DFT results

## InGaZnO4 in a low-density amorphous state at 5.24 g/cm³, O atom (neighbours Ga at 1.90 Å (which has 4 O), Ga at 1.96 Å (3 O), Ga at 1.99 Å (4 O); 2.03 Å from the defect) at an O vacancy (charge 0; the missing O was bonded to 2 Ga and 1 Zn; nearest metals Ga at 1.7 Å, Ga at 1.8 Å, Zn at 1.9 Å, Zn at 2.9 Å and Zn at 3.6 Å)
DFT-r2SCAN results
remark: not checked against measurements; a learned potential made the glass; with the core hole its sign may differ
initial-state chemical shift of the O 1s binding energy from its mean in the defect-free film: 0.62 eV
O 1s binding energy shift in the initial-state approximation, relative to the same atom without the defect: 0.64 eV

## amorphous In-Ga-Zn-O (In:Ga:Zn = 1:2:1), O atom (bonded to 2 Ga and 2 Zn; to 1 Ga and 3 Zn without the defect; 3.84 Å from the defect) at interstitial H (charge +1; as a hydroxyl; nearest metals Zn at 2.3 Å, Ga at 2.5 Å, In at 2.7 Å, Zn at 2.8 Å and Ga at 3.0 Å)
DFT-r2SCAN results
remark: not checked against measurements; a learned potential made the glass; includes a lasting rearrangement of the glass; without the cell's charged background, about 0.2 eV higher per unit of positive charge; with the core hole its sign may differ
initial-state chemical shift of the O 1s binding energy from its mean in the defect-free film: 0.22 eV
O 1s binding energy shift in the initial-state approximation, relative to the same atom without the defect: 0.59 eV

## amorphous In-Ga-Zn oxide (In:Ga:Zn = 2:1:1), O atom (bonded to 3 In and 1 Zn; 3.26 Å from the defect) at interstitial H (charge -1; as a hydroxyl; nearest metals Zn at 2.1 Å, Zn at 2.3 Å, Ga at 2.3 Å, In at 2.7 Å and In at 3.0 Å)
DFT-r2SCAN results
remark: not checked against measurements; a learned potential made the glass; it may ionize in a larger cell; metals trap two of the electrons, and in HSE06 such forms are almost never as stable as charge +1; without the cell's charged background, about 0.2 eV higher per unit of positive charge; with the core hole its sign may differ
initial-state chemical shift of the O 1s binding energy from its mean in the defect-free film: 0.55 eV
O 1s binding energy shift in the initial-state approximation, relative to the same atom without the defect: 0.03 eV

## amorphous Ga-Zn-O with Ga:Zn = 1:1, O atom (bonded to 3 Ga; 2.60 Å from the defect) at an O vacancy holding one H (charge +1; as H on metal; the missing O was bonded to 3 Ga; nearest metals Ga at 1.7 Å, Ga at 2.0 Å, Ga at 2.7 Å, Zn at 3.2 Å and Zn at 3.2 Å)
DFT-r2SCAN results
remark: not checked against measurements; a learned potential made the glass; without the cell's charged background, about 0.2 eV higher per unit of positive charge; with the core hole its sign may differ
initial-state chemical shift of the O 1s binding energy from its mean in the defect-free film: -0.24 eV
O 1s binding energy shift in the initial-state approximation, relative to the same atom without the defect: 0.03 eV

## amorphous In-Ga-Zn-O (In:Ga:Zn = 3:1:2), O atom (bonded to 2 In and 1 Ga; 3.12 Å from the defect) at an O vacancy (charge 0; the missing O was bonded to 3 In; nearest metals In at 1.8 Å, In at 1.8 Å, In at 2.1 Å, Ga at 3.6 Å and Zn at 3.7 Å)
DFT-r2SCAN results
remark: not checked against measurements; a learned potential made the glass; with the core hole its sign may differ
initial-state chemical shift of the O 1s binding energy from its mean in the defect-free film: -0.15 eV
O 1s binding energy shift in the initial-state approximation, relative to the same atom without the defect: 0.03 eV

## amorphous In-Ga-Zn-O (In:Ga:Zn = 1:1:2), O atom (bonded to 2 In and 2 Zn; 3.79 Å from the defect) at interstitial H (charge +1; as a hydroxyl; nearest metals In at 2.5 Å, Zn at 2.5 Å, Zn at 2.5 Å, Ga at 2.9 Å and In at 3.2 Å)
DFT-r2SCAN results
remark: not checked against measurements; a learned potential made the glass; without the cell's charged background, about 0.2 eV higher per unit of positive charge; with the core hole its sign may differ
initial-state chemical shift of the O 1s binding energy from its mean in the defect-free film: -0.06 eV
O 1s binding energy shift in the initial-state approximation, relative to the same atom without the defect: 0.14 eV